compound; space group; case; functional; remark; ⁶⁹Ga quadrupolar coupling constant CQ [MHz]; spin density integrated over the atom's Voronoi cell [electrons]
wurtzite gallium(III) nitride; -; Fe dopant on a Ga site (FeGa), charge -1, spin 2, about Cs symmetry, nucleus: Ga with 4 N at 1.90 to 1.96 Å, 3.18 Å from the atom with the most spin, mean of 2 alike; r2SCAN on HSE06 geometries; -; -12.3; 0.007
indium gallium zinc oxide; P2/m, monoclinic; Sb dopant on a Ga site (SbGa), Ga and Zn ordered in rows, charge +1, spin 1/2, about Cs symmetry, nucleus: Ga with 4 O at 1.87 to 1.91 Å, 3.28 Å from the atom with the most spin; r2SCAN on HSE06 geometries; this charge is never the stable one; -11.3; 0.005
monoclinic gallia; -; vacancy-Al pair (VGa–AlGa), charge -1, spin 1, on the Ga site with 4 O at a mean 1.84 Å and the Ga site with 4 O at a mean 1.84 Å, about C2h symmetry, nucleus: Ga with 4 O at 1.82 to 1.86 Å, 4.28 Å from the atom with the most spin, mean of 2 alike; PBEsol on HSE06 geometries; -; 15.0; 0.000